{"compound": "Sc4Pd4SnPb", "space_group": "P4/mnc", "method": "r2SCAN", "density [g/cm^3]": 8.018, "average nearest-neighbor distance ⟨dNN⟩ [Å]": 2.805, "a [Å]": 7.622, "lattice parameter c [Å]": 6.640}
{"compound": "B2Al5As4P3", "space_group": "R3m", "method": "r2SCAN", "density [g/cm^3]": 3.371, "average nearest-neighbor distance ⟨dNN⟩ [Å]": 2.240, "a [Å]": 3.778, "lattice parameter c [Å]": 65.65, "P-site bond length averaged over the 4 nearest neighbours [Å]": 2.262}
{"compound": "ordered Mg0.25Zn0.75Te", "space_group": "P3m1", "method": "PBEsol", "density [g/cm^3]": 5.188, "average nearest-neighbor distance ⟨dNN⟩ [Å]": 2.645, "a [Å]": 4.340, "lattice parameter c [Å]": 14.34, "Te-site bond length averaged over the 4 nearest neighbours [Å]": 2.669}
{"compound": "GeSi3", "space_group": "P-4m2", "method": "r2SCAN", "density [g/cm^3]": 3.147, "average nearest-neighbor distance ⟨dNN⟩ [Å]": 2.370, "a [Å]": 3.883, "lattice parameter c [Å]": 5.490, "Ge-site bond length averaged over the 4 nearest neighbours [Å]": 2.394}
{"compound": "ordered VSnS1.5Se2.5", "space_group": "P3m1", "system": "opposite spins on successive (10-10) layers", "method": "rev-vdW-DF2", "density [g/cm^3]": 5.245, "average nearest-neighbor distance ⟨dNN⟩ [Å]": 2.554}
{"compound": "La3Zn4Si2", "space_group": "P-62m", "method": "r2SCAN", "density [g/cm^3]": 6.130, "average nearest-neighbor distance ⟨dNN⟩ [Å]": 2.875, "a [Å]": 7.185, "lattice parameter c [Å]": 4.449, "La-site bond length averaged over the 15 nearest neighbours [Å]": 3.380}
{"compound": "ScTi3Bi2P2", "space_group": "P-6m2", "system": "P3m1 ordering, 28% unlike pairs", "method": "r2SCAN", "density [g/cm^3]": 7.061, "average nearest-neighbor distance ⟨dNN⟩ [Å]": 2.592}
{"compound": "CsAgO2", "space_group": "Cmcm", "method": "r2SCAN", "density [g/cm^3]": 4.684, "average nearest-neighbor distance ⟨dNN⟩ [Å]": 2.243, "a [Å]": 5.082, "length of lattice vector b [Å]": 12.74, "lattice parameter c [Å]": 5.972, "Cs-site bond length averaged over the 6 nearest neighbours [Å]": 3.090}
{"compound": "Zr4Fe2IrRh", "space_group": "P4/mmm", "method": "PBEsol", "density [g/cm^3]": 9.686, "average nearest-neighbor distance ⟨dNN⟩ [Å]": 2.779, "a [Å]": 4.541, "lattice parameter c [Å]": 6.414, "Zr-site bond length averaged over the 8 nearest neighbours [Å]": 2.780}
{"compound": "NaAu3ZrTe4", "space_group": "P-42m", "method": "PBEsol", "density [g/cm^3]": 7.559, "average nearest-neighbor distance ⟨dNN⟩ [Å]": 2.769}
{"compound": "Sr2In6Ge", "space_group": "P-3m1", "method": "r2SCAN", "density [g/cm^3]": 6.252, "average nearest-neighbor distance ⟨dNN⟩ [Å]": 3.057, "a [Å]": 6.684, "lattice parameter c [Å]": 6.431, "Ge-site bond length averaged over the 6 nearest neighbours [Å]": 2.923}
{"compound": "TaCo3", "space_group": "I4/mmm", "method": "r2SCAN", "density [g/cm^3]": 12.65, "average nearest-neighbor distance ⟨dNN⟩ [Å]": 2.539, "a [Å]": 3.614, "lattice parameter c [Å]": 14.38, "smallest separation between any cobalt atom and another atom [Å]": 2.536, "experiment": "TaCo3 (α, Cu3Au type, Pm-3m): density 12.25 g/cm³ (X-ray density, metastable phase, X-ray diffraction)"}